DFT results

* CuAsSe2, film, in (100) orientation,, approximately 8 Å thick, indexed in the ordered unit cell, with Bi on the outermost As sites: MS0 E_vac − E_CBM 4.0 eV
* Sc2CS (P63/mmc), (11-20) surface, 6.8 Å film: N12 E_vac − E_CBM 3.0 eV
* (11-20)-oriented Sr2Ag2PBi surface (#156), 6.9 Å thin film: GGA-PBEsol E_vac − E_CBM 3.1 eV
* FeCoHfSi2 (I-4m2), (100) surface, 3.8 Å film: HISS (remark: doubtful) E_vac − E_CBM 4.3 eV
* Sc2BiSbTe6 (Cm), sheet, 1 layer: TASK (remark: doubtful) E_vac − E_CBM 4.0 eV
* (100)-oriented Zn4HgSTe4 surface (#44), 6.4 Å thin film: HSE06 E_vac − E_CBM 3.5 eV
* (010)-oriented ZnCa2O3 surface (#71), 14.0 Å thin film: HSE06 E_vac − E_CBM 1.2 eV
* PbLi2O3, film, in (010) orientation,, with a thickness of about 14 Å: r²SCAN E_vac − E_CBM 4.1 eV
* (001)-oriented Sr2NF surface (#227), 10.6 Å thin film: r²SCAN E_vac − E_CBM 1.4 eV
* Na5Cl4Br (C2/m), (110) surface, 15.1 Å film: HISS E_vac − E_CBM 1.6 eV
* MgCd4S3Te2 (I-4m2), (100) surface, 6.5 Å film: AM05 E_vac − E_CBM 3.8 eV
* CdSn2I6 (C2/m), sheet, 1 layer: HSE06+D3 E_vac − E_CBM 3.5 eV
* MgMn2F6 (R-3), (0001) surface, 5.1 Å film: HSE12 E_vac − E_CBM 2.3 eV
* (11-20)-oriented Au4Rb3Cs surface (#166), 11.5 Å thin film: HISS E_vac − E_CBM 2.4 eV
* GaIn3Se2S2 (#6), nanosheet, 2-layer slab: r2SCAN+D3(BJ) (remark: doubtful) E_vac − E_CBM 4.6 eV
* AlNaP2Se6 (#5), nanosheet, 2-layer slab: LDA E_vac − E_CBM 4.2 eV
* SnTiS3Se, point defect v_Se× (next to 2 Sn and 1 Ti) in a sheet, 36 atoms per supercell: HSE06 (remark: doubtful) E_vac − E_CBM 5.2 eV
* (110)-oriented InLiK2As2 surface (#64), 9.9 Å thin film: GGA-PBEsol E_vac − E_CBM 2.9 eV
* tolovkite (IrSbS) (#198), (001) surface, 9.0 Å thin film: HISS E_vac − E_CBM 4.5 eV
* (100)-oriented TaAgO3 surface (#127), 8.3 Å thin film: r²SCAN E_vac − E_CBM 4.0 eV
* CdO (Pm-3n), (110) surface, 8.8 Å film: LDA E_vac − E_CBM 5.2 eV
* (100)-oriented K4RbF5 surface (#12), 11.0 Å thin film: GGA-PBEsol E_vac − E_CBM 1.3 eV
* CoSeBr (#12), nanosheet, 2-layer slab: HISS E_vac − E_CBM 4.3 eV
* Bi4In2Ba3, film, in (010) orientation,, thickness ≈ 7 Å, indices referred to the ordered cell: r²SCAN E_vac − E_CBM 3.2 eV